Compound; Space group; Method; K0 [GPa]
BiSb3Te3; R-3m; r2SCAN+D4; 31
CoSi3P3; P21; r2SCAN; 127
ScPtSn; P-62c; r2SCAN+rVV10; 135
La2Si3O9; P63/m; r2SCAN; 60
RbNaS; P4/nmm; r2SCAN+rVV10; 26
CaFeO(AsO4); P212121; r2SCAN+U; 79
Th2OsSb; P21/m; r2SCAN+rVV10; 96
Ba2FeZr3F20; P1; r2SCAN; 19
Ag2HgSiTe4; I-42m; r2SCAN+rVV10; 48
Nb4VSe8; P63/mmc; r2SCAN; 74
NiCdBi; F-43m; r2SCAN; 84
MgHg4Te5; I-4; r2SCAN+rVV10; 42
Hf2Sb3Te; Pnnm; r2SCAN; 81
NbSe3; P21/m; r2SCAN+rVV10; 54
Ti7Nb8C16Bi; P-1; PBEsol; 270
Cs2PbNb6Cl18; R-3; r2SCAN+rVV10; 27